Calculated properties

Within PBEsol (partly with r2SCAN force constants) + T-matrix and Boltzmann transport, B$_{\mathrm{Ga}}$ in wurtzite gallium mononitride [P6$_3$mc] (direction-averaged, at a neutral defect density of 1e20 cm^-3) (remark: the same calculation in r2SCAN missed its lab check; from a small supercell, whose images affect the defect strongly) is found to have a drop in κ$_{lat}$ at T = 300 K of 35 % and a 1/κ$_{defective}$ − 1/κ$_{pristine}$ at 300 K of 2.4 m K/kW.

Within r2SCAN+rVV10, a shorted capacitor of tetragonal (P4mm) BaTiO3 (001) between Co-ended CoAl(001) electrodes (17 cation planes thick, ending in TiO2, CsCl-type CoAl strained to fit the film, abrupt single-domain model, planes counted from the interface that the polarization points away from) (remark: not checked against measurements) is found to have a polar cation–anion off-centring along the film normal in cation layer 13 of 0.12 Å, a polar cation–anion off-centring along the film normal in cation layer 14 of 0.10 Å, a polar cation–anion off-centring along the film normal in cation layer 15 of 0.11 Å, a polar cation–anion off-centring along the film normal in cation layer 16 of 0.10 Å and a polar cation–anion off-centring along the film normal in cation layer 17 of 0.10 Å.

The reaction O-H* + MoO2Cl2 → O-MoO2Cl* + HCl at a full inhibitor layer of dichlorodimethylsilane (bound by SiMe2Cl2 + H* → SiC2H6Cl* + HCl; 3.6 per nm²) on amorphous Al$_2$O$_3$ surface bearing 7.2 OH groups per nm² (1.11 nm² of surface per supercell) was studied in r2SCAN+rVV10 (remark: one patch of a glass that a learned potential made; the slab has a lower form), where its Bader charge of the reacting O atom at the transition state equals -1.36 e, its Bader charge of the reacting H atom at the transition state equals 0.40 e, its Bader charge of the reacting Mo atom at the transition state equals 2.60 e and its Bader charge of the reacting Cl atom at the transition state equals -0.41 e.

a free-standing (110) slab of tetragonal (P42/nmc) HfO$_2$ with 6 cation layers (indices in the a, b, c = 3.6, 3.6, 5.2 Å setting, adsorbate-free, no symmetry breaking allowed) was studied in one-shot HSE06 on r2SCAN+rVV10 orbitals and geometries (remark: not checked against measurements; keeps its phase only while its symmetry is held; the k-mesh can miss a band edge), where its electron affinity (EA) based on the bulk conduction band edge, averaged over the top and bottom surfaces equals 2.67 eV.

the aqueous cleavage of the Si-O bond of SiF3-OSi(OH)3 (a cluster model of SiO2) by water (helped by F⁻) (3 further explicit waters, etchant at 1 mol/L, associative path) was studied in PBE0-D3(BJ)/SMD//B3LYP-D4 (remark: this method missed its lab check), where its overall free-energy barrier ΔG‡ (25 °C, largest climb from the reactants or any earlier minimum, even an off-pathway one) equals 68.9 kJ mol⁻¹ and its log10 k (Eyring, per bond, k in s⁻¹, 25 °C, 1 M etchant) equals 0.7.

The initial uptake of bis(ethylbenzene)molybdenum with no inhibitor on uncovered TiN(100) compared with amorphous Al$_2$O$_3$ having an OH density of 7.2 nm⁻² (p$_{precursor}$ = 10 Pa) was studied in transition-state theory on optB88-vdW//r2SCAN+rVV10 (no better than guessing on published processes) (remark: r2SCAN+rVV10 missed its lab check on sticking probabilities; first steps on ideal surfaces, not a film's selectivity; one patch of a glass that a learned potential made; the limits are for a further step that takes 1 s or no time; the slab has a lower form; this approach missed its lab check on selectivity; uptake on Al2O3 may be too low; uptake on TiN(100) may be too high), where its lower bound on log10 of the TiN(100):Al$_2$O$_3$ uptake-rate ratio at 150 °C equals -3.6, its lower bound on log10 of the TiN(100):Al$_2$O$_3$ uptake-rate ratio at 250 °C equals 2.6, its lower bound on log10 of the TiN(100):Al$_2$O$_3$ uptake-rate ratio at 350 °C equals 2.3, its upper limit of lg(R_TiN(100)/R_Al$_2$O$_3$) at T = 150 °C equals 7.0, its upper limit of lg(R_TiN(100)/R_Al$_2$O$_3$) at T = 250 °C equals 5.4 and its upper limit of lg(R_TiN(100)/R_Al$_2$O$_3$) at T = 350 °C equals 6.8.

adsorbed CH$_2$CH(O)CHCH on Ir(111) was studied in RPBE//rev-vdW-DF2 (remark: the same calculation in rev-vdW-DF2 missed its lab check), where its formation energy E$_f$ with respect to gaseous CH$_4$, H$_2$O and H$_2$ equals 5.77 eV.

An O atom (bonded to 2 Ga and 2 Zn at 1.89 to 2.10 Å) in InGaZnO$_4$ in a low-density amorphous state at 5.24 g/cm³ (melt-quench model no. 2, without defects) was studied in r2SCAN with semicore states (remark: such values missed their lab check; a learned potential made the glass), where its oxygen-17 quadrupolar coupling C_Q equals -3.04 MHz.

solid Ga(C13H35N3Si3)Cl (C13H35N3Si3 has SMILES C[Si](C)(C)[N-]CCN(CC[N-][Si](C)(C)C)[Si](C)(C)C) (molecular crystal, space group P21/c, 4 formula units per primitive cell, hypothetical packing copied from the Al analogue) was studied in rev-vdW-DF2 (remark: this method missed its lab check on differences between like compounds; this functional's sublimation energies depend on the pseudopotentials), where its electronic energy change on sublimation (no vibrational terms) equals 133.8 kJ mol⁻¹, its enthalpy of sublimation at 298 K, estimated as the static sublimation energy minus 2RT equals 128.9 kJ mol⁻¹, its negative of the intermolecular lattice energy equals 142.4 kJ mol⁻¹ and its single-molecule energy change on optimisation in vacuo from the solid-state geometry equals -8.6 kJ mol⁻¹.

the reaction SiHCl* → SiH* + Cl* on Mo(110) was studied in r2SCAN+rVV10//rev-vdW-DF2 (remark: not checked against measurements), where its energy of reaction with all species adsorbed separately equals -1.03 eV.

Within DFT (PBEsol), the band of the antisymmetric Si-H stretch of SiH3 bonded to Si (one mode per cell) at the reacting site before the step SiH3* → SiH* + H2(g) (at two bonded surface atoms (Si-SiH3 and Si-H)) on otherwise H-terminated Si(110) (computational cell 1.3 nm² in area) (remark: not checked against measurements; rough, from few k-points) is found to have an integrated IR absorption intensity per cell, summed over both in-plane polarisations of 120 km/mol.

Within r2SCAN+rVV10, the band of the O-H stretch of hydrogen-bonded OH bonded to Si (the lower in wavenumber of 2 such; one mode per cell) at the reacting site after the step O-SiHCl2* + H2O → O-SiHCl(OH)* + HCl (earlier: SiHCl3 binds at O-H and loses Cl as HCl) on amorphous SiO$_2$ slab bearing 4.1 OH per square nanometer of surface (computational cell 1.5 nm² in area) (remark: not checked against measurements; one small patch, and a learned potential made the glass; the product may have lower forms) is found to have an out-of-plane IR intensity per cell of 5.5 km/mol.